First-principles data

PBEsol predicts that Cd substituting for Pt in CoPt3 (Pm-3m) (1 in 24) has a density of states within about 0.4 eV of the Fermi level of 1.294 states/eV per atom, a spin polarisation near the Fermi level of -46.12 %, a net spin moment of the cell of 21.52 μB and a largest spin moment on one atom of 1.901 μB.
HSE06+D3 predicts that a two-dimensional structure of rhombohedral Zr₃TiSe₈ (R3̄m) (1-layer) has an electron affinity of 5.2 eV.
MACE-MPA-0+D3(BJ) (machine-learned potential) gives a two-dimensional structure of rhombohedral Mg₂SeI₂ (R3̄m) (3-layer) a cleavage energy of 0.2 J/m².
AM05 gives a neutral vacant Co site (Va_Co) in cubic TiRhCo₄ (F4̄3m) (supercell size: 24 atoms) (remark: doubtful) a density of states within about 0.4 eV of the Fermi level of 1.265 states/eV per atom, a spin polarisation near the Fermi level of -53.47 %, a net spin moment of the cell of 22.34 μB and a largest spin moment on one atom of 1.528 μB.